Computed values

Crystal & Symmetry & System & Method & Remark & Result \\
\hline
Mg14AgIn & P4/mmm, #123 & V(Mg)⁰ center (site 3 of 5), 32-atom host supercell, chemical potentials taken from the elemental phases & HSE06 & doubtful: it includes the strain energy of another functional's geometry & formation energy 0.67 eV \\
V4Au2CN & P-3m1, #164 & O(C) center, sublattice concentration 1/4 & r2SCAN+rVV10 & - & substitution energy -2.01 eV \\